crystal, space group, case, theory, remark, result, measured
cubic diamond (C), -, phosphorus substitutional, HSE06 hybrid DFT, -, (+/0) defect level above the top of the valence band 4.82 eV; (+/0) defect level below the bottom of the conduction band 0.49 eV, "C (diamond, Fd-3m): defect level below the conduction band 0.6 eV (for P, donor), defect level below the conduction band 0.59 eV (for P, donor, approximate)"
CoSi2, Fm-3m, "Zn migration by the vacancy mechanism, fluorite-type, on Co's site, paired with a vacancy of Co", r2SCAN meta-GGA, -, Em (3D) 3.03 eV; highest saddle-point energy for solute jumps 2.23 eV, -
ZnTe, #186, "antisite zinc on the tellurium sublattice, 2b position, fractional coordinates 1/3, 2/3, 0.22", r²SCAN+rVV10 with HSE06 band edges, -, (−/2−) defect level above the top of the valence band 1.82 eV; (−/2−) defect level below the bottom of the conduction band 0.51 eV, -
CrTaSe₄, #10, -, r²SCAN+rVV10, -, minimum chromium–selenium bond distance d_min 2.53 Å; minimum tantalum–selenium bond distance d_min 2.55 Å, -
(112̄)-oriented BaCuTaS₄ surface, #11, "terminated by CuS over BaS, from the bulk band edges", HSE06 hybrid DFT, -, IP 5.6 eV, -
RbTi2Br9, P2/c, Ta on Ti's site, HSE06 hybrid DFT, -, (+/0) defect level above the top of the valence band 1.73 eV; (+/0) defect level below the bottom of the conduction band 0.96 eV, -
Ba0.238Pb0.762TiO3, P4mm, random alloy, r2SCAN meta-GGA, -, formation energy per atom -2.7 eV atom⁻¹, -
AlVO₄, #12, aluminum interstitial, r²SCAN with HSE06 band edges, -, N_unpaired (q = +3) 0.00; N_unpaired (q = +2) 1; N_unpaired (q = +1) 2; N_unpaired (q = 0) 1, -
pyrite-type PtSb₂, -, "neutral platinum monovacancy, at the Pt-rich extreme", r2SCAN meta-GGA, -, defect formation energy without geometry optimisation 3.95 eV; ΔM_tot 0.0 μ_B, -
β-Ga₂O₃, -, oxygen monovacancy complexed with nitrogen substituting for oxygen, r2SCAN meta-GGA, -, E_bind for (N_{O}-V_{O}) (q = +3) formed from N_{O} (q = +1) + V_{O} (q = +2) (energy cost of separating the pair) -0.44 eV; E_bind for (N_{O}-V_{O}) (q = +2) formed from N_{O} (q = 0) + V_{O} (q = +2) (energy cost of separating the pair) 0.12 eV; E_bind for (N_{O}-V_{O}) (q = +1) formed from N_{O} (q = -1) + V_{O} (q = +2) (energy cost of separating the pair) 1.17 eV; E_bind for (N_{O}-V_{O}) (q = -1) formed from N_{O} (q = -1) + V_{O} (q = 0) (energy cost of separating the pair) 0.27 eV, -
wurtzite ZnO, P63mc, vacancy of O next to a vacancy of Zn, HSE06 hybrid DFT, -, E_bind for (V_{O}-V_{Zn}) (q = +2) formed from V_{O} (q = +2) + V_{Zn} (q = 0) (energy cost of separating the pair) 1.35 eV; E_bind for (V_{O}-V_{Zn}) (q = +1) formed from V_{O} (q = +2) + V_{Zn} (q = -1) (energy cost of separating the pair) 2.06 eV; E_bind for (V_{O}-V_{Zn}) (q = 0) formed from V_{O} (q = +2) + V_{Zn} (q = -2) (energy cost of separating the pair) 2.71 eV, -
MgGeN2, I-42d, Ge vacancy, r²SCAN with HSE06 band edges, -, zero-phonon transition energy for hole capture by the q = 0 defect 2.24 eV; reorganization energy for hole capture by the q = 0 defect 1.04 eV; mean phonon energy of the q → q + 1 hole-capture transition with q = 0 40 meV; lower bound on the Huang–Rhys factor S for hole capture in charge state 0 26.1; classical barrier ΔEb for non-radiative hole capture in the 0 charge state 0.35 eV; luminescence band maximum for radiative capture of a hole by the defect with charge 0 1.20 eV, -
B-Ta2O5, C2/c, Mn on Ta's site, HSE06 hybrid DFT, -, emission FWHM at room temperature for electron capture in charge state -1 0.81 eV, -
Zn₃Mo₂O₉, #11, "niobium substituting for molybdenum, Wyckoff 2e, x = 0.83, y = 0.25, z = 0.28", r²SCAN with HSE06 band edges, further charges may be stable, (0/−) defect level above the top of the valence band 0.96 eV; (0/−) defect level below the bottom of the conduction band 3.54 eV, -
ZnSn2O5, Cmcm, "Sn vacancy, in the growth that favours it most", r²SCAN with HSE06 band edges, further charges may be stable, defect formation energy at mid-gap 5.85 eV, -
B6O, R-3m, interstitial H, HSE06 hybrid DFT, -, (+/0) defect level above the top of the valence band 2.70 eV; (+/0) defect level below the bottom of the conduction band 0.11 eV, -
Cu₄FeGe₂S₇, #5, -, r2SCAN meta-GGA, -, E_hull 0.0 meV per atom; cohesive energy (E_coh) 3.93 eV atom⁻¹; calculated density 4.40 g/cm³, "density 4.35 g/cm³ (monoclinic, X-ray density)"
KPrF4, Pnma, "(101) surface, ending in F over half a plane of F, K, half a plane of F and Pr", r2SCAN meta-GGA, -, E_surf 0.6 J m⁻², -
AuAlTe₂, #84, iodine substituting for tellurium, r²SCAN+rVV10 with HSE06 band edges, -, (+/−) defect level above the top of the valence band 1.40 eV; (+/−) defect level below the bottom of the conduction band 1.02 eV, -
zinc-blende CdTe, -, phosphorus substituting for tellurium, r²SCAN+rVV10 with HSE06 band edges, -, (0/−) defect level above the top of the valence band 0.07 eV; (0/−) defect level below the bottom of the conduction band 1.50 eV, "CdTe (F-43m): defect level above the valence band 0.32 eV (for P, deep hole trap P1 specific to P doping, not the shallow acceptor; emission activation energy, p-type, DLTS), defect level above the valence band 68.2 meV, or 0.0682 eV (for P, acceptor on Te site, 1s3/2 ground state)"
β-ZnC₂O₄, -, "oxygen monovacancy, Wyckoff 4e, x = 0.36, y = 0.71, z = 0.64", DD-RSH-CAM, further charges may be stable, (2+/0) defect level above the top of the valence band 3.80 eV; (2+/0) defect level below the bottom of the conduction band 3.98 eV; (0/−) defect level above the top of the valence band 5.94 eV; (0/−) defect level below the bottom of the conduction band 1.84 eV; (−/2−) defect level above the top of the valence band 6.38 eV; (−/2−) defect level below the bottom of the conduction band 1.40 eV, -
V₃Te₄, #12, -, r2SCAN meta-GGA, -, theoretical Eg (with SOC) 0.00 eV, -
CrIrTe₄, #12, -, r²SCAN+rVV10, -, monolayer WF 5.23 eV; single-layer total magnetization 2.87 μB per formula unit; layer thickness between outermost atomic planes 3.29 Å; bulk interlayer spacing 5.75 Å; closest interlayer contact distance 3.56 Å, -
Bi₂W₂O₉, #60, tin substituting for bismuth, r²SCAN with HSE06 band edges, -, zero-phonon transition energy for hole capture by the q = -1 defect 2.21 eV; reorganization energy for hole capture by the q = -1 defect 1.06 eV; mean phonon energy of the q → q + 1 hole-capture transition with q = -1 53 meV; lower bound on the Huang–Rhys factor S for hole capture in charge state -1 20.2; classical barrier ΔEb for non-radiative hole capture in the -1 charge state 0.31 eV; luminescence band maximum for radiative capture of a hole by the defect with charge -1 1.15 eV, -